MgZn2S2Se [I-4m2] / DFT (LDA) / E_f: -1.05 eV/atom
KLuO2 [R-3m] / B3LYP / computed direct band gap: 5.608 eV
niobium molybdenum boride (NbMoB₂) [Pmc2₁] / DFT-HSE06 / cell volume per atom: 10.7 A^3/atom
Ba3SnN [Pm-3m] / vdW-DF2 / VRH Poisson's ratio: 0.314 / polycrystalline P-wave velocity: 3.164 km/s / shear sound speed (polycrystalline): 1.648 km/s / Debye temperature from elastic wave velocities: 165.5 K
Ir-Ni-Cu compound IrNiCu₂ [Pmm2] / BLYP / density of states within about 0.2 eV of the Fermi energy: 1.315 states/eV per atom / ⟨v_F⟩: 2.212 10⁵ m/s
LiF (lithium fluoride) [I4/mmm] / r2SCAN+rVV10 (remark: doubtful: two programs disagree under rVV10) / lattice constant c: 10.89 angstrom
InB₃P₃Sb [R3m] / PET-OMAD-S (machine-learned potential) / E_f: 0.13 eV/atom
Al₃NPAs [P3m1] / DFT-r2SCAN / lattice constant a: 3.661 angstrom / lattice constant c: 9.079 angstrom / volumetric mass density: 3.164 g/cm^3 / mean NN distance: 2.147 angstrom / minimum distance from P to its nearest neighbors: 2.294 angstrom / maximum first-shell P–neighbour separation r_max: 2.345 angstrom